[r²SCAN+rVV10] Cs2La2CeS6 in C2/m, at 600 kelvin: lattice thermal conductivity κ_L of an individual 100 nm crystallite along the a axis = 1.2 W/(m K), lattice thermal conductivity along the b axis within a single 100 nm grain = 1.1 W/(m K), intragrain lattice thermal conductivity along c for a grain size of 100 nm = 0.61 W/(m K)
[r²SCAN+rVV10] Sr2ScGaSe5 in Cmc2_1, at 600 kelvin: lattice thermal conductivity κ_L of an individual 100 nm crystallite along the a axis = 1.7 W/(m K), lattice thermal conductivity along the b axis within a single 100 nm grain = 0.54 W/(m K), intragrain lattice thermal conductivity along c for a grain size of 100 nm = 0.72 W/(m K)
[DFT (r2SCAN)] NiRuSe4 in P2_1/c, at 300 kelvin: lattice thermal conductivity κ_L of an individual 100 nm crystallite along the a axis = 6.5 W/(m K), lattice thermal conductivity along the b axis within a single 100 nm grain = 7.5 W/(m K), intragrain lattice thermal conductivity along c for a grain size of 100 nm = 7.6 W/(m K)
[DFT (r2SCAN)] SrCa5O6 in C2/m, at 300 K: lattice thermal conductivity κ_L of an individual 100 nm crystallite along the a axis = 5.6 W/(m K), lattice thermal conductivity along the b axis within a single 100 nm grain = 5.0 W/(m K), intragrain lattice thermal conductivity along c for a grain size of 100 nm = 5.7 W/(m K)
[DFT (r2SCAN)] monazite-type LaVO4, at 300 kelvin: lattice thermal conductivity κ_L of an individual 100 nm crystallite along the a axis = 2.3 W/(m K), lattice thermal conductivity along the b axis within a single 100 nm grain = 1.8 W/(m K), intragrain lattice thermal conductivity along c for a grain size of 100 nm = 2.0 W/(m K)
[r²SCAN+U] NiNb2O6 in P321, at 600 kelvin: lattice thermal conductivity κ_L of an individual 100 nm crystallite along the a axis = 2.2 W/(m K), lattice thermal conductivity along the b axis within a single 100 nm grain = 2.2 W/(m K), intragrain lattice thermal conductivity along c for a grain size of 100 nm = 2.6 W/(m K)
[r²SCAN+U] BaCuFeF7 in Cc, at 300 kelvin: lattice thermal conductivity κ_L of an individual 100 nm crystallite along the a axis = 1.3 W/(m K), lattice thermal conductivity along the b axis within a single 100 nm grain = 1.2 W/(m K), intragrain lattice thermal conductivity along c for a grain size of 100 nm = 1.1 W/(m K)
[DFT (r2SCAN)] Y3AlO6 in Cmc2_1, at 300 kelvin: lattice thermal conductivity κ_L of an individual 100 nm crystallite along the a axis = 3.5 W/(m K), lattice thermal conductivity along the b axis within a single 100 nm grain = 2.9 W/(m K), intragrain lattice thermal conductivity along c for a grain size of 100 nm = 4.5 W/(m K)
[DFT (r2SCAN)] Na3RhCl6 in P-31c, at 300 kelvin: lattice thermal conductivity κ_L of an individual 100 nm crystallite along the a axis = 0.74 W/(m K), lattice thermal conductivity along the b axis within a single 100 nm grain = 0.74 W/(m K), intragrain lattice thermal conductivity along c for a grain size of 100 nm = 0.90 W/(m K)
[DFT (r2SCAN)] Nd2MgTiO6 in P21/c, at 300 K: lattice thermal conductivity κ_L of an individual 100 nm crystallite along the a axis = 3.4 W/(m K), lattice thermal conductivity along the b axis within a single 100 nm grain = 2.9 W/(m K), intragrain lattice thermal conductivity along c for a grain size of 100 nm = 3.5 W/(m K)
[DFT (r2SCAN)] YNbO4 in P2/c, at 300 kelvin: lattice thermal conductivity κ_L of an individual 100 nm crystallite along the a axis = 5.0 W/(m K), lattice thermal conductivity along the b axis within a single 100 nm grain = 4.2 W/(m K), intragrain lattice thermal conductivity along c for a grain size of 100 nm = 5.5 W/(m K)
[DFT (r2SCAN)] SrZrGe2O7 in C2, at 300 K: lattice thermal conductivity κ_L of an individual 100 nm crystallite along the a axis = 2.4 W/(m K), lattice thermal conductivity along the b axis within a single 100 nm grain = 1.6 W/(m K), intragrain lattice thermal conductivity along c for a grain size of 100 nm = 2.5 W/(m K)